Compound	Space group	Case	Method	Median mean free path (MFP) of heat-conducting phonons [nm]	Thermal-conductivity-weighted median phonon group velocity [km s⁻¹]	Median lifetime of the phonons responsible for heat conduction [ps]
ThCaK2Se4	P2/m	T = 600 K	r2SCAN+rVV10	9.3	1.8	5.4
tsumoite (bismuth monotelluride)	-	T = 300 K	r2SCAN+rVV10	17	1.0	16
AgSb5O13	Cmcm	T = 600 K	r2SCAN meta-GGA	3.8	2.4	1.6
Zr5Te6	P-3m1	T = 300 K	r2SCAN+rVV10	19	2.1	9.1